First-principles data

Calculations on C<sub>i</sub> diffusion in tetragonal IrO<sub>2</sub> (P4<sub>2</sub>/mnm, no. 136) (at rest C takes a site of O and pushes that atom out, at the highest saddle for diffusion along [001], C next to 2 O) with DFT (r2SCAN) yield a lower vibrational energy ħω of C perpendicular to the migration path (host atoms fixed) of 117 meV and an energy ħω of the higher of the two C modes transverse to the diffusion path (frozen lattice) of 128 meV.
Calculations on a Zn atom (bonded to 4 O; 3.84 Å from the defect) at an O vacancy holding one H (charge -1; as H on metal; the missing O was bonded to 1 Ga and 3 Zn; nearest metals Zn at 1.8 Å, Zn at 1.9 Å, Zn at 1.9 Å, Ga at 2.3 Å and Zn at 3.2 Å) in amorphous Ga-Zn-O with Ga:Zn = 1:2 with DFT (r2SCAN) (remark: such values missed their lab check; a learned potential made the glass; metals trap two of the electrons, and in HSE06 such forms are almost never as stable as charge +1) yield a ⁶⁷Zn NMR quadrupolar coupling parameter C_Q of -16.2 MHz and a quadrupolar asymmetry of 0.51.
Calculations on a Cl atom (bonded to B) of intact adsorbed BCl3 on bare cubic TaN(100), distorted (coverage 0.65 per nm²) with r2SCAN on r2SCAN+rVV10 geometries (remark: the thin slab distorts; the surface is metastable, as it has a lower form; a bond of the surface opens) yield a Cl Bader charge (ground state) of -0.73 e, a Bader charge on core-ionised Cl, counting the hole's positive charge of -0.04 e and a Bader electron gain ΔN of the adsorbate in response to core ionization (overestimates the transferred charge) of 0.35.
With DFT (PBEsol), we obtain for vacancies created by randomly removing Si atoms in orthorhombic Co<sub>2</sub>Si (Pnma, no. 62) (12.0 per 100 lattice sites, or 36% of the Si sites, begun with parallel moments) (remark: the lattice partly rebuilt itself on relaxing; a cell changed shape, which a film might not allow; not fully relaxed) a typical nearest-neighbor distance d(Si–Si) of 2.97 Å, a typical distance d(Si–Co) to the closest Co atom of 2.24 Å and a typical nearest-neighbor distance d(Co–Co) of 2.34 Å.
Calculations on polar orthorhombic (Pca21) Hf0.5Zr0.5O2 with Mg on 6.25% of the cation sites and compensating vacancies on 3.12% of the O sites ((001) film at +2% biaxial strain, one quasi-random Hf15Zr15Mg2O62 cell, lowest unconstrained path found for polarization reversal in 32 formula units) with HSE06 on r2SCAN+rVV10 geometries yield a calculated band gap (at the transition state) of 5.70 eV.
Calculations on an O atom (bonded to 2 Ga and 2 Zn at 1.85 to 2.18 Å) in amorphous Ga-Zn-O with Ga:Zn = 1:1 (defect-free, quenched sample 6) with r2SCAN with semicore states (remark: such values missed their lab check; a learned potential made the glass) yield a ¹⁷O C_Q of 2.32 MHz.
Calculations on the W–Sr complex (W<sub>Hf</sub>–Sr<sub>Hf</sub>) in ZrHfO<sub>4</sub> (Pc, no. 7) (polar orthorhombic phase, Hf and Zr in alternate (001) planes, charge 0, atom: W with 7 O at 1.79 to 2.24 Å, part of the defect) with PBEsol ΔSCF on r2SCAN geometries (remark: such values missed their lab check, which had only other elements) yield a W 4f binding energy minus that of tungsten substituting for hafnium in charge state +2 of -0.32 eV.
With optB86b-vdW on r2SCAN geometries, we obtain for a Zn interstitial (Zn<sub>i</sub>) in cubic Ta (Im-3m, no. 229) (remark: not checked against measurements) a dissolution energy of Zn, referenced to bulk Zn of 4.05 eV.
Calculations on cleavage of the ring SiH(OH)(SiH<sub>2</sub>)<sub>5</sub> at its SiH(OH)-SiH<sub>2</sub> Si-Si bond by HF<sub>2</sub>⁻ in water, as a cluster model for amorphous silicon (3 further explicit waters, etchant at 1 mol/L, associative path) with ωB97M-V/C-PCM//B3LYP-D4 (remark: this method missed its lab check) yield a free energy of the pre-reaction complex with respect to the isolated reactants at 25 °C of 25.4 kJ mol⁻¹, a Gibbs activation energy ΔG‡ of TS1 measured from the separate reactants (2 H transfers with formation of the Si-F bond, 25 °C) of 49.3 kJ mol⁻¹, a Gibbs free energy of the first intermediate (adduct) relative to the separated reactants at 25 °C of 36.7 kJ mol⁻¹, a G(TS2) − G(separated reactants) for the Si–Si bond-breaking step at 25 °C of 51.4 kJ mol⁻¹, a G<sub>rel</sub> of intermediate 2 after bond scission and attachment of a new group to the center (25 °C, reference: separated reactants) of 46.5 kJ mol⁻¹ and a ΔG‡ of TS3 (step with 3 H transfers) with respect to the separated reactants at 25 °C of 51.4 kJ mol⁻¹.
Calculations on As on Ga's site in GaAl3P4 (P-43m) (an ordered alloy) with hybrid DFT (HSE06) yield a free-to-bound emission linewidth at room temperature (hole capture in charge state 0) of 0.26 eV.
Calculations on the surface reaction Ir(hfac)(CO)<sub>2</sub>* -> Ir(hfac)(CO)* + CO* over the (111) facet of Ir precovered with 7.4 Si per nm² (1.61 nm² cell, hfac: hexafluoroacetylacetonate) with RPBE//rev-vdW-DF2 (remark: the barrier may be too high, as the path starts above the reactants' lowest state) yield an energy of the activated complex relative to the reactant in the gas phase of 0.24 eV.
Calculations on a Co atom occupying a Ge lattice site (Co<sub>Ge</sub>) in rutile GeO<sub>2</sub> (P4<sub>2</sub>/mnm, no. 136) (charge -2, spin 3/2, about D2h symmetry, nucleus: Ge with 6 O at 1.81 to 1.93 Å, 2.84 Å from the atom with the most spin, mean of 2 alike) with r2SCAN on HSE06 geometries yield a C<sub>Q</sub>(⁷³Ge) of -29.8 MHz and a Voronoi atomic spin population ρ of -0.002 electrons.
Calculations on Sb solute in cubic TiC (Fm-3m, no. 225) (rich limits set by the pure elements or spontaneous vacancies, ignoring other compounds) with optB86b-vdW on r2SCAN geometries (remark: the same calculation in r2SCAN missed its lab check) yield an activation energy for C-vacancy-mediated diffusion at equilibrium under Ti-rich conditions, referenced to the most stable site of 2.80 eV and an activation energy for C-vacancy-mediated diffusion at equilibrium under C-rich conditions, referenced to the most stable site of 4.91 eV.
With RPBE, we obtain for the (30-31)[1-210] symmetric tilt grain boundary in hcp Ru (pulled along its normal at 0 K with the lateral lattice held, 60-site bicrystal 2.7 Å across at its narrowest with boundaries 12 Å apart, 450 eV cutoff) (remark: not checked against measurements; a lower structure of the boundary may exist; the cell's two boundaries interact; usually a few % past an instability) an ideal tensile strength (maximum normal stress) of 26.6 GPa.
With r2SCAN+rVV10, we obtain for anatase TiO2 with 1 Al for Ti and 1 P for Ti in 16 formula units (lowest arrangement found, stress-free) (remark: this method missed its lab check; the rutile cell can't hold a distortion that may lower it; these methods wrongly put other TiO2 phases below rutile) a ΔE vs. rutile of 8.6 meV per formula unit.
Calculations on a Si dangling bond (backed by two Si and one Ge, a model of the Pb1 centre) near the interface of SiO<sub>2</sub> on fully strained Si<sub>0.75</sub>Ge<sub>0.25</sub>(001) (a<sub>∥</sub> = a_Si) (1.0 Å into the Si0.75Ge0.25 from interface 1, total charge 0, reaction: Si-H → H in one of that atom's back bonds) with HSE06 + transition-state theory with a kT/h prefactor (remark: one path at one site in one model; this method missed its lab check) yield a decadic logarithm of the forward rate constant in 1/s, corrected for zero-point energy, at 125 °C of -11.5 and a decadic logarithm of the forward rate constant in 1/s, corrected for zero-point energy, at 400 °C of -1.3.